Calculated properties

| formula | space group | case | method | result |
|---|---|---|---|---|
| Ba$_2$ZrPbO$_6$ | Fm$\bar{3}$m, cubic | +2% biaxial strain in (111), no Poisson relaxation | PBEsol | avg. NN distance r$_{NN}$ 2.285 Å; d$_{min}$(Ba–first shell) 3.001 Å; first-shell Ba bond distance (max.) 3.047 Å |
| Ga$_2$AlBN$_4$ | Pm, monoclinic | in the unit cell of In$_2$AlBN$_4$ | r2SCAN | avg. NN distance r$_{NN}$ 1.839 Å; mean Ga-site bond distance (CN = 4) 2.048 Å |
| MgPbS$_2$ | Pmmn, orthorhombic | [100] axis strained by +2%, remaining dimensions unchanged | PBEsol | avg. NN distance r$_{NN}$ 2.678 Å; d$_{min}$(S–first shell) 2.614 Å; first-shell S bond distance (max.) 3.072 Å |
| MoSn2Se6 | C2/m | on the lattice of MoSn2S6 | rev-vdW-DF2 | avg. NN distance r$_{NN}$ 2.589 Å; mean Se-site bond distance (CN = 3) 2.641 Å |
| scandium tantalate (ScTaO$_4$) | P$\bar{4}$m2, tetragonal | in the unit cell of VTaO$_4$ | PBEsol | avg. NN distance r$_{NN}$ 2.003 Å; mean Sc-site bond distance (CN = 4) 2.033 Å |
| Ag$_2$BiPO$_6$ | R3, rhombohedral | [0001] axis strained by +2.4%, remaining dimensions unchanged | LDA | avg. NN distance r$_{NN}$ 1.873 Å; d$_{min}$(Ag–first shell) 2.226 Å; first-shell Ag bond distance (max.) 2.439 Å |
| MoTiS$_4$ | P$\bar{3}$m1, trigonal | +3% biaxial strain in (0001), no Poisson relaxation | PBE+D3(BJ) | avg. NN distance r$_{NN}$ 2.437 Å; d$_{min}$(S–first shell) 2.430 Å; first-shell S bond distance (max.) 2.440 Å |
| Pb$_2$SSe | P4/nmm, tetragonal | shear strain of +2.25% between the [100] and [001] directions | rVV10 | avg. NN distance r$_{NN}$ 3.021 Å; first-shell S bond distance (max.) 3.082 Å |